Simulation summary

Boltzmann equation in r2SCAN+rVV10 predicts that alpha-germanium monosulfide has a share of the lattice thermal conductivity that is tunnelling between modes at 300 K by the Boltzmann equation in r2SCAN of 3.41 %, a ratio of the lattice thermal conductivity in r2SCAN with dispersion forces at 300 K in the best direction to that in the worst of 5.79, a lattice thermal conductivity in its worst direction at 300 K by the Boltzmann equation in r2SCAN of 1.90 W/(m K), a mean width of the phonons, as a share of their frequency, in r2SCAN with dispersion forces at 300 K of 1.2 % and a mean lattice thermal conductivity at 300 K by the Boltzmann equation in r2SCAN of 5.73 W/(m K). As measured, it has a thermal conductivity of 2 W/(m K) (single crystal, 298 K, approximate).
Boltzmann equation in r2SCAN gives cubic ZrRhBi (F-43m, #216) a share of the lattice thermal conductivity that is tunnelling between modes at 300 K by the Boltzmann equation in r2SCAN of 0.36 %, a ratio of the best direction's lattice thermal conductivity to the worst's at 300 K by the Boltzmann equation in r2SCAN of 1.00, a lattice thermal conductivity in its worst direction at 300 K by the Boltzmann equation in r2SCAN of 12.85 W/(m K), a mean width of the phonons, as a share of their frequency, at 300 K by the Boltzmann equation in r2SCAN of 0.54 % and a mean lattice thermal conductivity in r2SCAN at 300 K of 12.8 W/(m K).